Calculated properties

crystal	space group	system	functional	remark	result
Al$_2$Ag$_3$Sr	P6/mmm, hexagonal	-	DFT (PBEsol)	-	calculated energy gap 0.00 eV
HfNbSi2C4	P3m1	-	r²SCAN-L	-	ΔE$_f$ -0.09 eV per atom
Ti3Cu2In3	P-62m	+1.6% biaxial strain in the (0001) plane	TM	-	electronic density of states near the Fermi level (within about 0.2 eV) 0.762 states/eV per atom; spin polarisation in the vicinity of the Fermi level -26.62 %; largest local spin magnetic moment μ$_{spin}$ 0.136 Bohr magnetons
PtTi$_2$SiGe	Immm, orthorhombic	-	PET-OMat-S (machine-learned potential)	-	average volume per atom 15.5 A^3/atom
Zr$_2$HfS$_2$Te$_3$Se	Cm, monoclinic	ordered, space group Cm, 38% unlike pairs	r2SCAN meta-GGA	-	electronic density of states near the Fermi level (within about 0.4 eV) 0.197 states/eV per atom
AlGa$_3$In$_4$As$_8$	P$\bar{4}$m2, tetragonal	-3% axial strain in the [110] direction	TASK	-	calculated energy gap 0.97 eV
ZrSn$_2$S$_4$Te$_2$	P$\bar{3}$m1, trigonal	-2.25% uniaxial deformation along [11$\bar{2}$0], cell otherwise fixed	rev-vdW-DF2	-	electronic density of states near the Fermi level (within about 0.2 eV) 0.423 states/eV per atom; strain energy E$_s$ 3.518 meV atom⁻¹; σ (uniaxial, tension positive) -1.860 GPa
InGa2BAs4	R3m	-	PET-OMat-S (machine-learned potential)	-	wavenumber of the lowest-lying optical phonon at the Brillouin zone centre (negative if imaginary) 45.15 1/cm
FrKLuAgCl6	F-43m	-	RS-DDH	-	strong-absorption onset (α = 10 μm⁻¹) 7.207 eV; spectral reflectance at 589 nm 6.357 %; refractive index at 589 nm 1.674; 589 nm extinction coefficient 0.000; refractive index at 193 nm 1.931; 193 nm extinction coefficient 0.000
La$_2$PbSe$_3$	P$\bar{3}$m1, trigonal	-	SevenNet-0 (machine-learned potential)	-	polycrystalline shear modulus in the Voigt-Reuss-Hill approximation 10.82 GPa; modulus of elasticity (Hill average) 30.26 GPa; C$_{11}$ 63.28 GPa; C$_{12}$ 39.25 GPa; C$_{13}$ 45.81 GPa; C$_{33}$ 59.96 GPa
HfSn$_2$SiO$_6$	R3, rhombohedral	-	rev-vdW-DF2	-	harmonic average of the effective mass of holes over crystal directions 0.503 mₑ
CoTi$_3$Hf$_3$SeS	P$\bar{6}$, hexagonal	-	DFT (PBEsol)	-	C$_{33}$ 248.7 GPa; C$_{44}$ 104.4 GPa; Poisson's ratio from the Hill-averaged bulk and shear moduli 0.270; longitudinal wave speed c$_L$ in a polycrystal 5.229 km/s; polycrystalline transverse sound velocity 2.938 km/s; θ$_D$ from the mean sound velocity 386.9 K
Al5PtNi2	I4/mmm	-	PET-OMat-S (machine-learned potential)	without LO-TO splitting	highest optical phonon frequency at Γ 369 1/cm
V2Ti3Hf2N7	R3m	-	BEEF-vdW	doubtful: it includes the strain energy of another functional's geometry	ΔE$_f$ -1.41 eV per atom
Ca2InO6W	Fm-3m	-	r2SCAN meta-GGA	-	average volume per atom 13.1 A^3/atom
NiRb$_2$H$_4$	I4/mmm, tetragonal	-	mTASK	-	calculated lowest direct bandgap 3.169 eV
MoTaY$_2$CSi$_2$	Cm, monoclinic	cell parameters taken from Y$_2$CrMoCSi$_2$	HSE06 hybrid DFT	-	calculated energy gap 0.00 eV
Ti3HfMn4	Fmmm	on the lattice of Ti3TaMn4	r2SCAN meta-GGA	doubtful: the average over energy may be far from the value at the Fermi level itself, and can even change the other way	electronic density of states near the Fermi level (within about 0.4 eV) 1.268 states/eV per atom
IrBaCs$_2$O$_4$	I$\bar{4}$m2, tetragonal	-	HSE06 hybrid DFT	not the ground state	net magnetization 0.00 μB/atom
Co$_3$U$_2$Si	P6$_3$/mmc, hexagonal	biaxial ε$_∥$ = +1.2%, (0001) plane	MACE-MPA-0 (machine-learned potential)	-	average volume per atom 14.1 A^3/atom
InTi$_7$	Cmmm, orthorhombic	at 3 GPa	r2SCAN meta-GGA	-	average volume per atom 17.3 A^3/atom
Pd$_5$Pt$_3$	I$\bar{4}$m2, tetragonal	-	EAM (force field)	-	wavenumber of the lowest-lying optical phonon at the Brillouin zone centre (negative if imaginary) 84.33 1/cm
SnY$_4$PTe$_2$	Imma, orthorhombic	-	HSE06 hybrid DFT	-	average volume per atom 27.9 A^3/atom
BaRuGa6	P4/mmm	-	SevenNet-0 (machine-learned potential)	-	bulk elastic modulus 62 GPa